{"formula": "wurtzite AlN", "sg": "P63mc", "case": "V migration by the interstitial mechanism, path: the lowest for long-range travel within one plane, charge +2", "xc": "r²SCAN", "remark": "depends on the cell's size; a rival form or path lies close; not checked against measurements", "activation volume for migration (positive when the barrier increases with pressure) [Å3]": 5.0}
{"formula": "4H-silicon carbide", "case": "V_Si-mediated P_Si diffusion, path: the lowest for long-range travel within one plane, charge +1", "xc": "HSE", "remark": "a change of spin could lower the barrier; a rival form or path lies close; not checked against measurements", "activation volume for migration (positive when the barrier increases with pressure) [Å3]": 12.5, "strain derivative of the migration barrier for biaxial strain in the (001) plane (tensile positive) [meV/%]": -186, "smallest signed change in migration barrier per unit tensile strain over all orientations, uniaxial stress along [100] [meV/%]": -134, "highest change in migration barrier per unit tensile strain over all orientations, uniaxial stress along [100] [meV/%]": 47}
{"formula": "hcp ruthenium", "sg": "P6_3/mmc", "case": "V_Ru-mediated Ti_Ru diffusion, path: the lowest for long-range travel", "xc": "RPBE", "remark": "a rival form or path lies close; the same calculation in PBEsol missed its lab check", "activation volume for migration (positive when the barrier increases with pressure) [Å3]": 2.0, "strain derivative of the migration barrier for biaxial strain in the (001) plane (tensile positive) [meV/%]": -74, "smallest signed change in migration barrier per unit tensile strain over all orientations, uniaxial stress along [100] [meV/%]": -60, "highest change in migration barrier per unit tensile strain over all orientations, uniaxial stress along [100] [meV/%]": 23}
{"formula": "C54-titanium disilicide", "case": "V_Si-mediated As_Si diffusion, path: the lowest for long-range travel along one line", "xc": "RPBE", "remark": "a rival form or path lies close; not checked against measurements", "activation volume for migration (positive when the barrier increases with pressure) [Å3]": 4.0, "strain derivative of the migration barrier for biaxial strain in the (001) plane (tensile positive) [meV/%]": -59, "change in migration barrier per unit tensile strain, uniaxial stress along [100] [meV/%]": -24}